First-principles data

[HSE] C4H4Ag2O4S in P21/c: calculated bandgap energy = 3.85 eV
[r²SCAN] Ta3Nb in P4/mmm: average QTAIM atomic volume of Ta = 18.4 Å³, average QTAIM atomic volume of Nb = 16.9 Å³
[r2SCAN+rVV10] Nb2NiSe6 in C2/m: average QTAIM charge of Ni = 0.34 e, average QTAIM charge of Nb = 1.67 e, average QTAIM charge of Se = -0.61 e
[r²SCAN] Zr2MnAl3 in R-3m: Zr 4d contribution to N(EF) in states per eV per Zr atom = 1.28, Mn 3d contribution to N(EF) in states per eV per Mn atom = 0.77, Al 3p contribution to N(EF) in states per eV per Al atom = 0.19
[r2SCAN+U] Ba4UPu3O12 in P-1: cell volume per atom = 17.1 Å3/atom
[r²SCAN] Ag6AuZn in Amm2: average QTAIM atomic volume of Ag = 16.9 Å³, average QTAIM atomic volume of Au = 20.1 Å³, average QTAIM atomic volume of Zn = 13.7 Å³
[r²SCAN] YHf2Rh3 in P4/mmm (remark: metallic, and in good metals electrons carry most of the heat): Wiedemann–Franz estimate of κe at T = 300 K = 24 W/m-K, B/G ratio = 3.84, longitudinal sound velocity = 4.20 km/s, shear wave velocity = 1.85 km/s, average speed of sound = 2.09 km/s, Debye temp. = 236 K, glass limit of κ_lat = 0.63 W/m-K
[r2SCAN+rVV10] Cs2HfI6 in Fm-3m: average QTAIM charge of Cs = 0.84 e, average QTAIM charge of Hf = 2.10 e, average QTAIM charge of I = -0.63 e